## N2 adsorbed on Ge(100)-(2×1), with one Cl on each dimer atom, coverage 0.78 per nm², intact
HSE06-D3//r²SCAN+rVV10 results
remark: not checked against measurements
adsorption energy, defined as E(adsorbate/surface) − E(surface) − E(free adsorbate): -0.10 eV

## otherwise H-covered 3C-SiC(001)-2×1, reaction H(g) + NH2* → NH* + H2(g) (abstraction by a radical) at a surface Si atom, a neighbouring Si bears H, 1.52 nm² cell
r²SCAN+rVV10 results
d(H–H) at the TS (bond formed): 0.91 Å
TS bond length of the N–H bond that is cleaved: 1.29 Å
lower bound on the TS imaginary frequency: 1336 cm^-1

## amorphous In-Zn mixed oxide with a molar In-to-Zn ratio of 1:3, O atom (bonded to 2 In and 2 Zn; 3.84 Å from the defect) at an O vacancy holding one H (charge +1; as H on metal; the missing O was bonded to 3 In and 1 Zn; nearest metals In at 2.0 Å, In at 2.3 Å, Zn at 2.6 Å, In at 2.7 Å and In at 3.6 Å)
r²SCAN results
remark: such values missed their lab check; a learned potential made the glass
C_Q (e²qQ/h) of ¹⁷O: 1.75 MHz
EFG asymmetry parameter η: 0.67

## the aqueous half-reaction [Ni(NH3)3(H2O)3]³⁺ + e⁻ ⇌ [Ni(NH3)3(H2O)3]²⁺
PBE0-D3(BJ)/SMD//B3LYP-D4 with no outer waters and a literature proton hydration energy results
remark: the same calculation in ωB97M-V/SMD missed its lab check; the method's mean absolute error on like measurements is 0.38 V
E° vs SHE: 2.29 V

## A-type lanthanum(III) oxide, yttrium-oxygen pair (Y_La–O_i), charge -1, spin 1/2, about Cs symmetry, nucleus: O with 1 O at 2.09 Å, 1 Y at 2.17 Å and 2 La at 2.39 Å, part of the defect and with the most spin
r²SCAN on HSE06 geometries results
remark: this charge is never the stable one
C_Q(¹⁷O): -8.43 MHz
spin-up minus spin-down electron count in the atom's Voronoi cell: 0.522 electrons

## hafnium orthosilicate in I41/amd, nitrogen-titanium pair (N_O–Ti_Hf), charge 0, spin 1/2, about Cs symmetry, nucleus: O with 1 Si at 1.62 Å, 1 Hf at 2.09 Å and 1 Ti at 2.26 Å, 2.75 Å from the atom with the most spin, mean of 2 alike
HSE06 results
a_iso(¹⁷O): -3.99 MHz
¹⁷O anisotropic HFCC A_aniso (A∥ = A_iso + 2A_aniso): -2.36 MHz
C_Q(¹⁷O): 3.19 MHz
EFG asymmetry parameter η: 0.63
spin-up minus spin-down electron count in the atom's Voronoi cell: 0.011 electrons
s-projected spin magnetization within the atom's PAW sphere: 0.001 electrons

## monoclinic zirconium oxide, vanadium-for-zirconium substitution, charge -1, spin 1, about C1 symmetry, nucleus: O with 3 Zr at 2.13 to 2.26 Å and 1 V at 2.19 Å, 2.19 Å from the atom with the most spin
DD-PBE0 on HSE06 geometries results
a_iso(¹⁷O): 1.93 MHz
¹⁷O anisotropic HFCC A_aniso (A∥ = A_iso + 2A_aniso): 0.98 MHz
C_Q(¹⁷O): -1.01 MHz
spin-up minus spin-down electron count in the atom's Voronoi cell: 0.014 electrons

## zinc-blende gallium(III) phosphide in F-43m, indium in an interstitial position, in the most stable geometry along its diffusion pathway
PBEsol results
remark: a rival form or path lies close; not checked against measurements
relaxation volume ΔV_rel of the +1 charge state, Fermi energy at the valence band edge: 30.3 Å^3
relaxation volume for q = +1, E_F at the CBM: 27.0 Å^3

## aqueous Ga(OH)2(H2O)-NHGa(OH)2(H2O) + HF + H3O⁺ reaction (Ga–N cleavage, GaN cluster model), 3 extra explicit H2O, [preassociated etchant] = 1 M, via initial coordination of the entering group to the metal
r²SCAN-D4/SMD//B3LYP-D4 results
remark: this method missed its lab check; includes the metal's uptake of water; the metal may hold too few waters; forms with a further bridge, which can be much lower, were left out
Gibbs free energy of association of the separated reactants into the reactant complex at 25 °C: -57.9 kJ/mol
Gibbs free energy of the first transition state (Ga-F bond formation) relative to the separated reactants at 25 °C: -25.1 kJ/mol
intermediate free energy referenced to the free reactants (bond not yet broken, entering group other than water bonded to the metal, 25 °C): -71.0 kJ/mol
ΔG(separated reactants → product complex) at 25 °C: -88.7 kJ/mol

## niobium mononitride in Fm-3m, [111] tensile test under a steady hydrostatic tensile preload of 2 GPa, otherwise free to deform, stress and strain zeroed after preloading
PBEsol results
remark: in r2SCAN the structure is unstable, or nearly so, even before it's strained
true stress at 12.5% tensile strain: 21.5 GPa
true stress at 15% tensile strain: 26.4 GPa
true stress at 17.5% tensile strain: 33.2 GPa
true stress at 20% tensile strain: 40.7 GPa
true stress at 22.5% tensile strain: 48.6 GPa
true stress at 25% tensile strain: 56.5 GPa

## amorphous In-Zn mixed oxide with a molar In-to-Zn ratio of 1:1, O atom (bonded to 1 In and 3 Zn; 2.58 Å from the defect) at an O vacancy (charge +2; the missing O was bonded to 2 In and 2 Zn; nearest metals In at 2.4 Å, In at 2.7 Å, Zn at 2.7 Å, Zn at 2.7 Å and Zn at 2.7 Å)
r²SCAN results
remark: such values missed their lab check; a learned potential made the glass
C_Q (e²qQ/h) of ¹⁷O: 1.69 MHz
EFG asymmetry parameter η: 0.61

## thermal ALD process for Ti5Si3 with TiI4 as the first precursor and SiH2Cl2 as the second reactant on Si- and Ti-co-terminated Ti5Si3(0001), doses: 10 Pa for 2 s then 100 Pa for 10 s, with 5 s purges
a mean-field microkinetic model on rev-vdW-DF2 (worse than guessing on published processes) results
remark: this model missed its lab check; some by-products' volatility is assumed; etching; that may be false, as this functional puts deposition too far uphill
net Si growth per cycle at 200 °C: -0.12 atoms/nm²
net Ti growth per cycle at 200 °C: -0.20 atoms/nm²

## NH2 on CH2CHCH2/Ru(0001) at a precoverage of 2.9 CH2CHCH2/nm², supercell area of 1.02 nm²
rev-vdW-DF2 results
q_ads (Bader): -0.38 e
change in work function due to adsorption: -0.19 eV
ω_max of the adsorbate (harmonic): 3403 cm^-1

## initially bare cubic TaN(100), then modified (added F: 1.3 per nm²), recoil ejection of F from the surface, outermost F atom with 1 F-Ta bond to the surface, 6.29 eV recoil along the outward surface normal, 0.77 nm² cell, 0 K, single trajectory
r²SCAN molecular dynamics results
remark: the fragment may still share charge with the slab where its flight was stopped
potential energy change ΔV at 7 fs along the trajectory: 1.29 eV
potential energy change ΔV at 15.13 fs along the trajectory: 2.69 eV
potential energy change ΔV at 23.03 fs along the trajectory: 3.51 eV
potential energy change ΔV at 33.92 fs along the trajectory: 4.10 eV
potential energy change ΔV at 46.02 fs along the trajectory: 4.42 eV

## Mo/o-Hf0.5Zr0.5O2/Mo stack in short circuit ((001)-oriented Pca2_1 film, (110)-oriented metal), 8 cation planes thick, ordered alloy, bcc Mo strained to fit the film, abrupt single-domain model, polarization counted from cubic fluorite, with 1/6 O removed for each outermost cation at its top interface, polarized away from the top interface
RPBE on r²SCAN+rVV10 geometries results
remark: not checked against measurements
out-of-plane internal field E_int in the film (positive if parallel to the polarization): -0.6 MV/cm

## unmodified TiN (100) surface, ordered monolayer of the carboxylic acid C7H5F9O2 (R-COOH → RCOO* + ½ H2, R = 1H,1H,2H,2H-perfluorohexyl), coverage 3.74 molecules nm⁻², 2 per surface cell
BEEF-vdW on rev-vdW-DF2 geometries results
remark: this kind of calculation missed its lab check; such changes were mostly too negative
Φ_coated − Φ_uncoated: 2.32 eV

## amorphous Hf41Si11N48 with one Hf atom replaced by K, averaged over the different sites
RPBE on r²SCAN geometries results
remark: not checked against measurements; a learned potential made the glass; only 2 sites gave a value; sites were chosen for an easy hop of the host's atom
migration barrier into a neighboring Hf vacancy: 0.08 eV

## bulk SrF2 in Fm-3m, etch reaction SrF2(s) + 2 PEt3(g) → SrF2(PEt3)2(g)
RPBE//r²SCAN+rVV10 results
remark: only r2SCAN+rVV10 has a lab check's verdict
total reaction energy per atom removed: 2.48 eV

## unmodified NiAl (110) surface, ordered monolayer of the amine C18H39N (R-NH2 → RNH2*, R = octadecyl), coverage 3.46 molecules nm⁻², 2 per surface cell
r²SCAN+rVV10 on rev-vdW-DF2 geometries results
remark: not checked against measurements
reaction energy per molecule relative to the uncoated surface and gas-phase molecules (negative = favorable): -2.29 eV
work function of the bare surface: 4.88 eV

## aqueous-phase scission of the gallium–nitrogen bond in Ga(OH)2(H2O)-NHGa(OH)2(H2O) (a molecular model for GaN) by the HF2⁻ ion, 3 extra explicit H2O, [etchant] = 1 M, incoming ligand coordinates to the metal first
ωB97M-V/SMD//B3LYP-D4 results
remark: this method missed its lab check; the change with temperature is unreliable; the metal has fewer neighbors than in many solids, so may react far more easily than its film; the metal may hold too few waters; ωB97M-V's barriers on metals are below measured ones; forms with a further bridge, which can be much lower, were left out
log10 of the pseudo-first-order Eyring rate constant per bond in s⁻¹ at 80 °C and 1 mol/L etchant: 4.3

## silanol-terminated SiO2 (α-cristobalite, (101) face) with 4.9 single ≡Si–OH sites per nm², N atom (in a molecule with no bond to the surface; bonded to 2 C and Si; accepting an H bond from O) of intact adsorbed SiH3(NEt2), surface coverage 0.61 nm⁻²
r²SCAN on r²SCAN+rVV10 geometries results
ground-state QTAIM charge of N: -1.52 e
N Bader charge (core-hole state, incl. hole charge): -1.33 e
extra electrons in the adsorbate's Bader volumes with the core hole relative to the ground state (overestimate of charge transfer): 0.10

## ScAl7N8 in Cm, niobium-for-aluminum substitution, atomically ordered alloy, substitution at the 2a Wyckoff site, 4 neighbouring N atoms, average site–N distance 1.91 Å, atoms exchanged with the pure elements
HSE06 results
remark: a hybrid suits this metal reservoir poorly; not checked against measurements
energy of formation for net charge -2 with the electron chemical potential at the VBM: 13.41 eV

## the aqueous cleavage of the Si-Si bond of SiH(OH)-Si on an edge of a ten-atom cage cut from silicon and capped with H, as on a (100) face (a cluster model of silicon) by acid hydrolysis with H3O⁺, 3 further explicit waters, etchant at 1 mol/L, direct path with no adduct
ωB97M-V/C-PCM//B3LYP-D4 results
remark: this method missed its lab check; the change with temperature is unreliable; probably too high, as the hydronium must stay beside the bond
log10 of the pseudo-first-order Eyring rate constant per bond in s⁻¹ at 80 °C and 1 mol/L etchant: -12.1
log10 of the pseudo-first-order Eyring rate constant per bond in s⁻¹ at 160 °C and 1 mol/L etchant: -9.6

## a (111) superlattice of rock-salt MgO and CaO, 3 and 1 cation planes in turn, stress-free, space group R-3m
PBEsol results
remark: not checked against measurements
theoretical band gap E_g: 4.3 eV